{"compound": "LaZnSi3", "space_group": "I-4m2", "method": "MACE-MPA-0 (machine-learned potential)", "lowest optical phonon at the zone centre (negative if imaginary) [cm⁻¹]": 80.48}
{"compound": "orthorhombic HfV3C4", "space_group": "Pmm2, no. 25", "method": "PET-OMat-S (machine-learned potential)", "lowest optical phonon at the zone centre (negative if imaginary) [cm⁻¹]": 108.6}
{"compound": "TaCoSi", "space_group": "F-43m", "method": "DFT-PBEsol", "lowest optical phonon at the zone centre (negative if imaginary) [cm⁻¹]": 271.7, "mean lattice thermal conductivity at 300 K [W/(m K)]": 34.54, "mean lattice thermal conductivity at 300 K with a single isotope of each element [W/(m K)]": 34.66}
{"compound": "rhombohedral CdTi2C", "space_group": "R3m, no. 160", "method": "PET-OMat-S (machine-learned potential)", "lowest optical phonon at the zone centre (negative if imaginary) [cm⁻¹]": 77.00}